Simulation summary

reaction RhH(PF3)4(g) + Al(CH3)3(g) → RhAl(s) + 4 PF3(g) + C2H6(g) + CH4(g) by rev-vdW-DF2 (remark: this method missed its lab check, putting depositions too far uphill) → ΔE_rxn (electronic) -1.55 eV, free energy of reaction, ΔGr, at 200 °C and a partial pressure of 1 bar for each gas -4.14 eV, free energy of reaction, ΔGr, at 300 °C and a partial pressure of 1 bar for each gas -4.65 eV, free energy of reaction, ΔGr, at 400 °C and a partial pressure of 1 bar for each gas -5.15 eV
non-crystalline In–Ga–Zn oxide with [In]:[Ga]:[Zn] = 1:3:2, O atom (neighbours Ga at 1.92 Å (which has 3 O), Zn at 2.01 Å (5 O), Zn at 2.07 Å (4 O), In at 2.26 Å (6 O); 3.02 Å from the defect) at an O vacancy holding one H (charge 0; as H on metal; the missing O was bonded to 1 In, 1 Ga and 1 Zn; nearest metals Zn at 1.8 Å, Ga at 1.8 Å, In at 2.5 Å, Ga at 3.1 Å and Zn at 3.2 Å) by LAK on r2SCAN geometries (remark: a learned potential made the glass; this form is never the stable one in HSE06) → s-orbital spin population in the atom's PAW sphere 0.007 electrons, np↑ − np↓ within the atomic PAW sphere 0.054 electrons
CH2CHCHCO adsorbed on the Rh(111) surface by detailed balance with unit sticking on rev-vdW-DF2 (remark: this method missed its lab check on binding energies) → log₁₀ of the desorption rate coefficient in s⁻¹ at 200 °C -12.0, log₁₀ of the desorption rate coefficient in s⁻¹ at 300 °C -6.5, log₁₀ of the desorption rate coefficient in s⁻¹ at 400 °C -2.7
gas-phase dissociative ionization e⁻ + GaCl2(NMe2) → GaCl(NMe2) + Cl⁺ + 2 e⁻ by B2GP-PLYP-D3(BJ)//ωB97X-D3(BJ) (remark: not checked against measurements) → 0 K thermochemical threshold energy 17.22 eV
gaseous SiF2(NH2), name: amidodifluorosilicon by B2GP-PLYP-D3(BJ)//ωB97X-D3(BJ) (remark: not checked against measurements) → VIE 8.90 eV, ionization energy (adiabatic) 7.52 eV, vertical electron affinity (VEA) 0.84 eV, adiabatic electron affinity 1.61 eV, first VDE of the corresponding monoanion 2.48 eV
Mg in place of Al at the 180° domain wall on (10-10) in wurtzite AlN, the zigzag inversion boundary IDB*, at -2% biaxial strain across the polar axis, charge -1, one defect per 92 Å² of wall by r2SCAN on r2SCAN+rVV10 geometries (remark: not checked against measurements; uncorrected for its images' field, which can attract the wall) → absolute energy difference between the two domains 0.000 eV
LiNbO3-type lithium tantalate, Na_Li center by r2SCAN → number of singly occupied orbitals in the +4 charge state 0.0, number of singly occupied orbitals in the +3 charge state 1, number of singly occupied orbitals in the +2 charge state 0.0, number of singly occupied orbitals in the +1 charge state 1, number of singly occupied orbitals in the 0 charge state 0.0
a-SiCN:H with 21 at.% H (modeled as Si46N32C26H28), one Xe atom, at rest in the lowest-energy site of one cell, centered 2.22 Å from the nearest atom of the pristine glass, shortest contact Xe–H 2.30 Å by r2SCAN+rVV10 (remark: the glass is a bond-switching model) → atoms-in-molecules (AIM) charge on xenon 0.05 e, maximum host-atom displacement 0.38 Å, energy cost of deforming the glass 0.24 eV
bare (0001) face of ruthenium, bis(ethylcyclopentadienyl)ruthenium adsorbed on a full inhibitor layer of 1,3-dimethylimidazol-2-ylidene (bound by IMe → C5H7N2* + ½ H2; 3.8 per nm²), at a gas pressure of 10 Pa, in a 1.57 nm² simulation cell by transition-state theory on r2SCAN+rVV10 (remark: not checked against measurements; with estimated vibrations) → log10 θ_mol,eq (fractional, non-reactive) at 250 °C -8.0
SiCl3CH3* → SiCl2CH3* + Cl* on Ni/Si-terminated NiSi(111) by RPBE//rev-vdW-DF2 → saddle-point energy with respect to the gaseous reactant 1.14 eV
cyclo[CH(SiI3)CHCHCHCH](ads) → C5H5(ads) + SiI3(ads) over Si-terminated CoSi2 (111) by harmonic transition-state theory on r2SCAN+rVV10//rev-vdW-DF2 (remark: the same calculation in rev-vdW-DF2 missed its lab check on barriers) → 200 °C forward rate constant, log10(k/s⁻¹) 1.5, 300 °C forward rate constant, log10(k/s⁻¹) 3.8, 400 °C forward rate constant, log10(k/s⁻¹) 5.4, log10 of the reverse reaction rate per site in s⁻¹ at unit coverages and 300 °C -5.9, log10 of the reaction probability per incident gas molecule at 300 °C -5.0
non-crystalline In–Ga–Zn oxide with [In]:[Ga]:[Zn] = 2:1:3, Zn atom (bonded to 4 O at 1.90 to 2.05 Å), undefected host, quenched structure no. 2 by r2SCAN (remark: such values missed their lab check; a learned potential made the glass) → electric quadrupole interaction constant C_Q(⁶⁷Zn) -21.7 MHz, quadrupolar asymmetry parameter ηQ 0.84
germanium-doped Hf0.5Zr0.5O2, antipolar orthorhombic phase (Pbca), dopant concentration 6.25% of cation sites, polar-phase (111) in-plane lattice, ε∥ = -1%, this phase in its lowest-energy epitaxial orientation, single quasirandom Hf15Zr15Ge2O64 supercell by HSE06 on r2SCAN+rVV10 geometries (remark: not checked against measurements) → ΔE_HOMO relative to the polar Pca2_1 film, aligned at the anions 0.11 eV, anion-aligned conduction band edge, with the polar Pca21 film's conduction band edge as zero -0.30 eV
amorphous InGaZnO4 (cooled at 270 K/ps), O atom (bonded to 3 Zn; to 4 Zn without the defect; 2.69 Å from the defect) at interstitial H (charge +1; as a hydroxyl; nearest metals Zn at 2.3 Å, In at 2.6 Å, Ga at 2.6 Å, Zn at 2.7 Å and In at 3.0 Å) by r2SCAN (remark: such values missed their lab check; a learned potential made the glass) → C_Q (e²qQ/h) of ¹⁷O 6.27 MHz, quadrupolar asymmetry parameter ηQ 0.47
B-doped layered hexagonal Al0.75Sc0.25N (2.08% of cation sites, layers held flat), unstressed, disorder represented by a single Al35Sc12BN48 quasirandom cell by LDA (remark: not checked against measurements) → a-axis lattice constant 3.354 Å, c 4.227 Å
Ru-site W in amorphous Ru72B28, average over sites by PBEsol on r2SCAN geometries (remark: not checked against measurements; a learned potential made the glass; sites were chosen for an easy hop of the host's atom) → defect-pair binding energy with a neighbouring V_Ru (positive: attractive, negative: repulsive) 0.08 eV